{"compound": "Al2CaSi2(11-20) slab", "space_group": "P-3m1", "system": "6.2 Å slab", "method": "PBE+D4", "remark": "doubtful: it includes the strain energy of another functional's geometry", "surface energy [J/m²]": 1.13}
{"compound": "AlInO3", "space_group": "R32", "system": "neutral v_O defect (next to 2 Al), 40-atom cell, chemical potentials of the pure elements", "method": "SevenNet-0+D3(BJ) (machine-learned potential)", "formation energy [eV]": 5.07}
{"compound": "ordered W0.5Mo0.5N", "space_group": "P-6m2", "method": "GGA-PBEsol", "density of states within about 0.4 eV of the Fermi level [states/eV per atom]": 0.532}
{"compound": "Ga3P2As(100) slab", "space_group": "I-4m2", "system": "3.9 Å slab", "method": "PET-OMat-S (machine-learned potential)", "surface energy [J/m²]": 0.52}
{"compound": "MgCd2PAs", "space_group": "P3m1", "system": "neutral Cd vacancy (next to 3 As, 3 Cd and 1 P), 30-atom cell, from the pure elements", "method": "WC", "remark": "doubtful: it includes the strain energy of another functional's geometry", "formation energy [eV]": 1.12}
{"compound": "Li2MnCoAs2", "space_group": "P-4m2", "system": "(001) surface, 18.7 Å film", "method": "GGA-PBE", "remark": "doubtful", "magnetic moment [μB per atom]": 0.23}
{"compound": "chalcopyrite copper indium diselenide(110) slab", "space_group": "I-42d", "system": "8.3 Å slab", "method": "PBE+D3", "calculated smallest direct gap [eV]": 0.613, "lab value": "bulk CuInSe2 (chalcopyrite, I-42d): band gap = 1.05 eV"}
{"compound": "CoRhFe2(110) slab", "space_group": "Fm-3m", "system": "4.1 Å slab", "method": "GGA-PBEsol", "magnetic moment [μB per atom]": 2.18}
{"compound": "AuPt3ZrLu", "space_group": "Cm", "method": "GGA-PBEsol", "density of states within about 0.4 eV of the Fermi level [states/eV per atom]": 0.472}
{"compound": "n = 2 Ruddlesden–Popper Ti2Sr3O7", "system": "La_Sr defect (12-fold site), site fraction 1/12", "method": "SevenNet-0 (machine-learned potential)", "substitution energy [eV]": -1.33}
{"compound": "PbSnI6", "space_group": "R3", "method": "r2SCAN+rVV10", "hole mass (harmonic mean over directions) [m_e]": 0.922}
{"compound": "Hf5C2N3", "space_group": "C2/m", "system": "P_N defect (site 2 of 2), site fraction 1/9", "method": "GGA-PBEsol", "substitution energy [eV]": 3.05}
{"compound": "ordered Ge0.5Si0.5O2", "space_group": "P2_1", "system": "F_O defect (site 1 of 4), site fraction 1/16", "method": "GGA-PBE", "net spin moment of the cell [μB]": 1, "largest spin moment on one atom [μB]": 0.333}
{"compound": "PtPdGe2", "space_group": "Pmn21", "system": "(100) surface, 7.3 Å film", "method": "AM05", "work function [eV]": 4.46}
{"compound": "In2SeS", "space_group": "Cm", "system": "sheet, 2 layers", "method": "PBE+D3(BJ)", "cleavage energy [J/m²]": 0.30}
{"compound": "TlYbSSe", "space_group": "R3m", "method": "PET-OMat-S (machine-learned potential)", "remark": "doubtful: it relaxed to a cell whose proportions differ from the given one's by over 8%", "formation energy [eV per atom]": -1.44}